Computed values

dissociation of adsorbed HCOOH into adsorbed CHOH and O on CO-precovered Ir(211) (9.1 CO per nm²), periodic surface cell of 1.09 square nanometres by rev-vdW-DF2 (remark: not checked against measurements) -> reaction energy at infinite separation of the adsorbed species 0.99 eV
CrF3(01-12) at its fivefold site, reaction CrCl* + F* + SiCl4(g) → CrCl2* + SiFCl3(g) at a top Cr atom (originally bonded to 5 F), 1.27 nm² cell by HSE06-D3(BJ)//r2SCAN+rVV10 (remark: not checked against measurements; a state may be metastable) -> reaction energy of the ligand's uptake -0.16 eV
3C-SiC, B replacing Si paired with a C-on-Si antisite defect (B_Si–C_Si), lowest formation energy configuration for each q by HSE (remark: the pair may not be bound; not checked against measurements) -> shift of the defect formation energy on -1.5% hydrostatic volume change, q = -1, Fermi level pinned at the valence band maximum -357 meV, shift of the defect formation energy on +1.5% hydrostatic volume change, q = -1, Fermi level pinned at the valence band maximum 343 meV, change in defect formation energy at -2% biaxial strain in the (001) plane, most favorable orientation, charge state -1, Fermi level at the VBM -734 meV, change in defect formation energy at +2% biaxial strain in the (001) plane, most favorable orientation, charge state -1, Fermi level at the VBM 447 meV, formation energy at -1% strain under [110] uniaxial stress relative to the unstrained crystal, charge state -1, energetically most favourable orientation, Fermi level at the valence band maximum -240 meV, formation energy at +1% strain under [110] uniaxial stress relative to the unstrained crystal, charge state -1, energetically most favourable orientation, Fermi level at the valence band maximum 118 meV
bare diamond(100), with symmetric dimers (2×1), surface C atom (bonded to 3 C, and to Cl of the adsorbate; 0.1 Å above the adsorbate-free surface's top heavy atom) beside reacted BCl3 (split into BCl2 (on C) and Cl (on C)), coverage 0.99 per nm² by r2SCAN+rVV10 (remark: other products may be lower) -> C-C bond length (min) 1.53 Å, max. C-C bond distance 1.65 Å, C–Cl bond length to the adsorbate 1.79 Å
the reaction Al(MeCp)I2* → AlI2* + (MeCp)* on Al-terminated D023-ZrAl3(110) by harmonic transition-state theory on r2SCAN+rVV10//rev-vdW-DF2 (remark: the same calculation in rev-vdW-DF2 missed its lab check on barriers) -> 200 °C forward rate constant, log10(k/s⁻¹) 10.8, 300 °C forward rate constant, log10(k/s⁻¹) 11.2, 400 °C forward rate constant, log10(k/s⁻¹) 11.4, log10 of the reverse rate coefficient in s⁻¹ per surface site at 300 °C, for unit coverages of the reacting species 9.1, log10 of the reactive sticking probability at 300 °C 0.0
ligand redistribution Ga(C2H5)(CH3)2(g) + Al(CH3)3(g) → Ga(CH3)3(g) + Al(C2H5)(CH3)2(g) by PBE0-D3(BJ)//ωB97X-D3(BJ) (remark: not checked against measurements) -> ΔrH(298 K) 3.0 kJ/mol
the aqueous cleavage of the Si-N bond of SiF3-NHSiH3 (a cluster model of silicon nitride) by HF, 2 further explicit waters, etchant at 1 mol/L, associative path by ωB97M-V/SMD//B3LYP-D4 (remark: this method missed its lab check) -> electronic energy of the adduct (third intermediate) referenced to the infinitely separated reactants -123.4 kJ/mol, ΔE_elec of the product complex vs. separated reactants -128.1 kJ/mol
a-In-Zn-O (cation ratio In:Zn = 1:3), Zn atom (bonded to 4 O; 3.65 Å from the defect) at interstitial H (charge -1; as H on metal; nearest metals In at 1.8 Å, Zn at 2.5 Å, Zn at 2.6 Å, Zn at 2.7 Å and Zn at 3.2 Å) by HSE06 on r2SCAN geometries (remark: such values missed their lab check; a learned potential made the glass; usually not the lowest form at this charge) -> C_Q (e²qQ/h) of ⁶⁷Zn -17.2 MHz
Al-doped cubic ZnS (F-43m) with 6.25% of the Zn sites substituted (1.6×10²¹ cm⁻³), neutral dopants in a periodic supercell, undoped r2SCAN lattice parameters, without SOC by TASK on r2SCAN geometries (remark: not checked against measurements; the sampled k-points may miss some valleys) -> Fermi energy above the conduction band edge for jellium doping of the pure host to the same electron density 0.990 eV
fragmentation of surface-bound SiFN(CH3)2 into N(CH3)2 and SiF adsorbates on NiSi(010) (Ni and Si in the terminating layer, unit cell edges b < a < c) by optB88-vdW//rev-vdW-DF2 (remark: not checked against measurements) -> reaction energy at infinite separation of the adsorbed species 0.18 eV
wurtzite GaN with Sr on 8.33% of the cation sites and Hf on 8.33% of the cation sites, stress-free, one quasi-random Ga40Sr4Hf4N48 cell by r2SCAN+rVV10 (remark: not checked against measurements) -> longitudinal acoustic velocity along c (open circuit) 6.90 km/s
α-Al2O3 (R-3c), Pt replacing Al (Pt_Al), charge 0, spin 1/2, about C1 symmetry, nucleus: Al with 6 O at 1.84 to 1.99 Å, 2.81 Å from the atom with the most spin by r2SCAN on HSE06 geometries -> ²⁷Al quadrupolar coupling constant 1.66 MHz, Voronoi spin population of the atom -0.002 electrons
SiO2/Si(110) interface, added O atom (bonded to 1 H at 0.96 Å and 1 Si at 1.63 Å with an angle of 113°; 1.9 Å into the amorphous SiO2 from the interface) at a Si dangling bond (backed by two O and one Si) with added OH (charge 0; 1.6 Å into the amorphous SiO2 from the interface) in a stack by r2SCAN ΔSCF on HSE06 geometries (remark: atoms' shifts narrowly missed their lab check; one small model of the interface) -> O 1s chemical shift from the average binding energy in the bulk-like region of the amorphous SiO2 in the absence of the defect -0.56 eV
Si(100)(2×1)-I, one I atop each dimer atom, etch step (*Si)2(*SiI)SiI + Br(g) → (*Si)2SiIBr + *SiI• (Br• breaking the Si-Si dimer bond), in-plane supercell area: 1.18 nm2 by r2SCAN+rVV10 (remark: not checked against measurements; a ligand bridges two atoms, which the equation doesn't show; includes the strain of a crowded layer; without the halogen atom's spin-orbit coupling) -> reaction energy from the separated reactants to the product 0.23 eV
bare Ge(100) in the p(2×2) buckled-dimer reconstruction, O atom (bonded to C; one of 2 alike) of intact adsorbed CoCp(CO)2, adsorbate coverage of 0.78 per nm² by PBEsol ΔSCF on r2SCAN+rVV10 geometries (remark: its lab check passed, but had no case like this; less sure, as electrons probably drifted into a level that the hole pulls down) -> O 1s binding energy (referenced to the vacuum level of the adsorbate-free surface, calibrated to one measured line) 538.62 eV
rock salt GaN with Fe on 4.17% of the cation sites, stress-free, one quasi-random Ga46Fe2N48 cell by r2SCAN+rVV10 (remark: this method missed its lab check) -> total energy difference with respect to the wurtzite phase 858.5 meV per formula unit
monoclinic ZrO2, Hf replacing Zr paired with N replacing O (Hf_Zr–N_O), charge +2, at a 3-fold site of O, C1 symmetry, local vibrational mode: the only one, mainly a stretch of O-N by r²SCAN -> fraction of the mode's kinetic energy localized on the defect's N atom 0.55, modal KE fraction (O neighbour, 1.39 Å from defect N) 0.44
layered hexagonal (held flat) Al0.67Sc0.33N with Zn on 8.33% of the cation sites and Hf on 8.33% of the cation sites, stress-free, one quasi-random Al24Sc16Hf4Zn4N48 cell by HSE06 on r2SCAN+rVV10 geometries (remark: not checked against measurements) -> total energy difference with respect to the wurtzite phase 44.7 meV per formula unit
zinc-blende Ge0.5Si0.5, Na replacing Ge (Na_Ge) by r2SCAN with HSE06 band edges -> charge-state transition level (+/0) referenced to the VBM 0.27 eV, charge-state transition level (+/0) under the CBM 0.82 eV
[Hf(OH)4(H2O)2](aq) + C7H6O2(aq) = [Hf(C7H5O2)(OH)3(H2O)2](aq) + H2O, ligand, in any protonation state: benzoate by ωB97M-V/SMD//B3LYP-D4 with 12 explicit outer waters (remark: not checked against measurements, and ωB97M-V/SMD's mean absolute error on binding constants is 2.5 log units) -> log K at 25 °C 7.1, standard Gibbs energy of reaction (ΔrG°) at 25 °C -40.4 kJ/mol
beta-Ga2O3 (C2/m), Sr on Ga's site, on the Ga site with 6 O neighbours at a mean 2.00 Å, net spin 2 μB at charge +1 and 1 μB at charge 0, in a metastable form at charge 0 by DD-r2SCAN (remark: the same atoms are lower as another defect; such barriers missed their lab check, and real ones can be far lower) -> Marcus barrier for conduction-band electron capture by the +1 charge state 1.62 eV
MgZnO2 (Pmc21), interstitial Na, an ordered alloy by HSE (remark: a lower state may be missing; this method missed its lab check) -> highest stable defect charge state 1 e, q_min (lowest stable charge state) 0.00 e
porous organosilicate glass (SiCOH) with two methyl groups to three Si (modelled as Si27C18O45H54), reaction Si-CH3 + H2S → Si-SH + CH4 of one molecule with one Si-CH3 bond, at one 1.84 Å bond picked as typical, with the attacked Si bonded to O at 1.62, O at 1.62, O at 1.64 and C at 1.84 Å, and the leaving C to H at 1.09, H at 1.09, H at 1.09 and Si at 1.84 Å at angles of 111°, 111° and 111° to the bond by rev-vdW-DF2 on r2SCAN+rVV10 geometries (remark: the same calculation in r2SCAN+rVV10 missed its lab check on reaction energies; the glass is a bond-switching model) -> net reaction energy (zero at infinitely separated molecule and glass, byproduct evolved as free gas, exothermic negative) -0.58 eV
TiN (Fm-3m), ordered alloy formed by replacing 1 out of every 8 Ti atoms with Sc, neutral Ti7ScN8 cell of symmetry Fm-3m, in tension along [100], other stresses relaxed by r²SCAN -> interatomic distance of the most elongated Ti-N neighbor pair at 12.5% strain in tension 2.365 Å, interatomic distance of the most elongated Ti-N neighbor pair at 15% strain in tension 2.423 Å, interatomic distance of the most elongated Ti-N neighbor pair at 17.5% strain in tension 2.476 Å, interatomic distance of the most elongated Ti-N neighbor pair at 20% strain in tension 2.534 Å